| compound | space group | system | method | remark | E$_f$ [eV atom⁻¹] | observed |
|---|---|---|---|---|---|---|
| TaNbTiSnS8 | P-1 | - | r2SCAN+D3(BJ) | - | -1.1 | - |
| Ta2Zr3VN6 | P-6m2 | - | LAK | - | -1.4 | - |
| LaVO$_4$ | #88 | I41/a before relaxation | r²SCAN | - | -3.3 | - |
| ZrAuGe$_2$ | #129 | - | rev-vdW-DF2 | - | -0.4 | - |
| HgAl$_2$PbCl$_4$ | #12 | - | GGA-PBEsol | - | -0.8 | - |
| zinc-blende AlAs | F-43m | - | HSE | doubtful: it includes the strain energy of another functional's geometry | -0.6 | formation enthalpy = -116.3 kJ/mol (298.15 K) |
| Cs$_3$KMoWO$_8$ | #156 | - | HSE | - | -2.2 | - |
| Ba$_2$Zn$_2$OSe$_2$F$_2$ | #139 | - | r²SCAN | - | -2.4 | - |
| Hf$_2$PtNi | #38 | - | GGA-PBEsol | - | -0.8 | - |
| PbHg$_2$ZnTe$_3$S | #25 | - | GGA-PBEsol | - | -0.2 | - |
| Na2PtI6 | R-3 | - | DFT-LDA | - | -1.0 | - |
| PdPbBr$_6$ | #166 | - | GGA-PBEsol | - | -0.6 | - |